Calculated properties

Ba3Mg2 (110) (No. 123), 9.1 Å slab by MS-PBEl -> electron work function 2.34 eV
NbAsSe5, Mo(Nb) center in a sheet, 1 out of 4 by HSE12s (remark: doubtful) -> electron work function 4.82 eV
MgHfAs2 (R3m), (11-20) surface, 9.5 Å film by DFT (LDA) -> electron work function 4.72 eV
PdIrTe3 (010) (No. 36), 10.4 Å slab by DFT-PBEsol -> electron work function 4.88 eV
L12 CrPt3 (311) (No. 221), 4.7 Å slab by DFT-PBEsol -> electron work function 5.42 eV
NaReF6 (001) (No. 225), 8.4 Å slab by DFT (r2SCAN) -> electron work function 6.28 eV
W2Si (010) (No. 70), 6.3 Å slab by r²SCAN+SOC -> electron work function 4.28 eV
Ti3V, (110) film, about 11 Å thick, with Hf for the outermost Ti by hybrid DFT (HSE06) -> electron work function 3.00 eV
Mg5Pt6In (001) (No. 71), 6.3 Å slab by DFT (LDA) -> electron work function 4.27 eV
Mg5Ni (101) (No. 123), 9.0 Å slab by hybrid DFT (HSE06) -> electron work function 3.30 eV
Nb8Pd (001) (No. 69), 6.9 Å slab by hybrid DFT (HSE06) -> electron work function 4.68 eV
PuCl3 (0001) (No. 176), 4.2 Å slab by DFT (r2SCAN) (remark: doubtful) -> electron work function 5.53 eV
MnS2, Fe(Mn) center in a sheet, 14.3% Fe-doped by DFT (LDA) -> electron work function 5.75 eV
MoNiCu (11-20) (No. 187), 6.1 Å slab by DFT (LDA) -> electron work function 5.39 eV
Rh3NiB2 (C2/m), (100) surface, 16.4 Å film by DFT (r2SCAN) -> electron work function 4.80 eV
ScNi2Cu4 (101) (No. 139), 7.4 Å slab by DFT-PBEsol -> electron work function 4.78 eV
Sc2S (101) (No. 129), 10.1 Å slab by DFT-PBEsol -> electron work function 3.43 eV
PdCuZnAl, (110)-oriented film, about 11 Å thick, with indium in place of the outermost aluminum by DFT (r2SCAN) -> electron work function 4.53 eV
LaPd2Au (001) (No. 51), 20.5 Å slab by vdW-DF -> electron work function 3.42 eV
PtSe2 (No. 166), two-dimensional (2D) nanosheet, N = 5 layers by rVV10 -> electron work function 4.98 eV
MnPt7Si2 (100) (No. 139), 5.9 Å slab by r²SCAN+rVV10 (remark: not the ground state) -> electron work function 5.15 eV
TaMoSi (100) (No. 62), 13.6 Å slab by BEEF-vdW -> electron work function 3.83 eV
V5Si (010) (No. 65), 18.3 Å slab by hybrid DFT (HSE06) -> electron work function 5.07 eV
TaMn2S6 (No. 12), two-dimensional (2D) nanosheet, N = 2 layers by rVV10 -> electron work function 5.58 eV
BaZnIn3 (100) (No. 107), 9.4 Å slab by PBEsol+D3(BJ) -> electron work function 3.60 eV
TiCoP (001) (No. 62), 6.8 Å slab by r²SCAN+rVV10 -> electron work function 3.92 eV
Cd4SnS4Se (11-20) (No. 160), 5.8 Å slab by DFT (LDA) (remark: doubtful: the cell's symmetry or starting geometry may have kept it from a lower structure) -> electron work function 4.95 eV
Sc3BC3 (110) (No. 123), 11.7 Å slab by DFT (LDA) -> electron work function 4.06 eV
ordered W0.5Mo0.5Al (110) (No. 99), 4.6 Å slab by r²SCAN+rVV10 -> electron work function 4.55 eV
CrMnSe4 (No. 10), two-dimensional (2D) nanosheet, 1-layer slab by DFT (r2SCAN) -> electron work function 5.83 eV
LiCu2Si (110) (No. 225), 6.0 Å slab by HSE12s -> electron work function 4.20 eV
V2MoTe6 (No. 12), two-dimensional (2D) nanosheet, N = 2 layers by r²SCAN+D3(BJ) -> electron work function 4.75 eV